{"compound": "KCN", "space_group": "Pmmn", "experimental value": "KCN (Fm-3m): static permittivity = 6.15 (298 K, at 2 MHz)", "method": "DFT-PBEsol", "total (electronic + ionic) dielectric constant": 4.9}
{"compound": "BeCd2O3", "space_group": "Imm2", "system": "in the BeMg2O3 lattice", "method": "DFT-PBEsol", "remark": "doubtful", "total (electronic + ionic) dielectric constant": 9.2}
{"compound": "RbK2TlBr4", "space_group": "P2/m", "system": "biaxially strained by +2.4% in the (001) plane", "method": "DFT-r2SCAN", "total (electronic + ionic) dielectric constant": 8.1}
{"compound": "Lu2HfO5", "space_group": "C2/c", "method": "DFT-r2SCAN", "total (electronic + ionic) dielectric constant": 17.0}
{"compound": "LiTaO2", "space_group": "P63/mmc", "method": "r2SCAN+D3(BJ)", "total (electronic + ionic) dielectric constant": 13.5}
{"compound": "Cd2MgZn3Te6", "space_group": "P1", "method": "DFT-PBEsol", "remark": "doubtful", "total (electronic + ionic) dielectric constant": 11.0}
{"compound": "Li2PdH6", "space_group": "Fm-3m", "method": "DFT (LDA)", "total (electronic + ionic) dielectric constant": 10.9}
{"compound": "La3NOS2", "space_group": "C2/m", "system": "+1.5% shear strain between [100] and [010]", "method": "DFT-r2SCAN", "total (electronic + ionic) dielectric constant": 17.8}
{"compound": "palmierite-type Ba3P2O8", "system": "[1-100], [11-20] shear strain component = +6.75%", "method": "DFT-r2SCAN", "total (electronic + ionic) dielectric constant": 13.3}
{"compound": "RbCu3Se2", "space_group": "P-3m1", "method": "DFT-PBEsol", "total (electronic + ionic) dielectric constant": 7.8}
{"compound": "Li2AgBiBr6", "space_group": "R3", "system": "+2% biaxial strain in the (0001) plane", "method": "DFT-r2SCAN", "total (electronic + ionic) dielectric constant": 16.3}
{"compound": "SrCd2P2", "space_group": "P-3m1", "system": "in the CaCd2P2 lattice", "method": "DFT-PBEsol", "remark": "doubtful", "total (electronic + ionic) dielectric constant": 18.9}
{"compound": "LaNbO4", "space_group": "F-43m", "experimental value": "LaNbO4 (C2/c): static permittivity = 20 (ceramic, at microwave frequency)", "method": "DFT-r2SCAN", "total (electronic + ionic) dielectric constant": 4.9}
{"compound": "orthorhombic LaYO3", "space_group": "Pnma", "experimental value": "LaYO3 (Pnma): static permittivity = 29 (film, La2O3 and Y2O3 combined 1:1)", "method": "DFT-r2SCAN", "total (electronic + ionic) dielectric constant": 39.4}
{"compound": "Li2CdSiSe2STe", "space_group": "Cm", "system": "biaxially strained by +0.8% in the (001) plane", "method": "DFT-PBEsol", "total (electronic + ionic) dielectric constant": 9.2}
{"compound": "ScTaO4", "space_group": "C2/m", "method": "DFT-PBEsol", "total (electronic + ionic) dielectric constant": 17.4}